* Au4Al4TeSe7 [Pm]: DFT (PBEsol) hole conductivity effective mass (directional harmonic mean) 0.443 m_e
* In3Al2P3As2 [R3m, No. 160], external pressure of 2 GPa: DFT (PBEsol) hole conductivity effective mass (directional harmonic mean) 0.185 m_e
* LiCN [Pnma, No. 62], shear strain of +3.6% between the [001] and [010] directions: DFT (PBEsol) (remark: doubtful: two programs disagree under PBEsol) hole conductivity effective mass (directional harmonic mean) 6.210 m_e
* Zr4Fe2Pt2SbAs3 [C2], -4.5% biaxial strain in the (100) plane, other dimensions held: r2SCAN meta-GGA hole conductivity effective mass (directional harmonic mean) 1.260 m_e, E_strain 94.74 meV/atom, mean in-plane stress σ∥ (positive = tensile) -20.19 GPa
* Pb5CdSeTe5 [P3m1, No. 156], (0001) in-plane biaxial strain of -0.8%: GLLB-SC hole conductivity effective mass (directional harmonic mean) 0.254 m_e
* Ga2Al5P4As3 [R3m], +1% biaxial strain in the (10-10) plane: r2SCAN meta-GGA hole conductivity effective mass (directional harmonic mean) 0.265 m_e, E_strain 2.239 meV/atom, mean in-plane stress σ∥ (positive = tensile) 1.698 GPa
* MgSn3O4 [I4mm, No. 107]: DFT-LDA hole conductivity effective mass (directional harmonic mean) 0.923 m_e
* C6H3Cl3 [C2/c, No. 15], (001) in-plane biaxial strain of -2.4%: PBEsol+D3(BJ) hole conductivity effective mass (directional harmonic mean) 2.086 m_e
* AlN [F-43m, No. 216], external pressure of 3 GPa: DFT-LDA (remark: doubtful) hole conductivity effective mass (directional harmonic mean) 0.697 m_e
* PbFCl, sheet: DFT (PBEsol) hole conductivity effective mass (directional harmonic mean) 0.889 m_e, average in-plane Young's modulus of the sheet 52.49 N/m
* C6H18SSi2 [C2/c, No. 15], external pressure of 2 GPa: r2SCAN+rVV10 (remark: doubtful) hole conductivity effective mass (directional harmonic mean) 3.057 m_e
* ZnAl2Se4 [R-3m, No. 166], under biaxial strain of +3% in the (0001) plane, other dimensions fixed: r2SCAN+D4 hole conductivity effective mass (directional harmonic mean) 0.784 m_e
* tetragonal perovskite KNbO3, (110) in-plane biaxial strain of -1%: HSE06 hybrid DFT (remark: doubtful) hole conductivity effective mass (directional harmonic mean) 1.400 m_e
* CsNa2AsSe4 [I-42m, No. 121]: AK13 hole conductivity effective mass (directional harmonic mean) 2.395 m_e
* delafossite ScCuO2 [R-3m, No. 166], under biaxial strain of +4.5% in the (11-20) plane, other dimensions fixed: TASK (remark: doubtful) hole conductivity effective mass (directional harmonic mean) 1.244 m_e
* C8H18N2Te4 [C2/m], at 1 GPa: TASK hole conductivity effective mass (directional harmonic mean) 2.831 m_e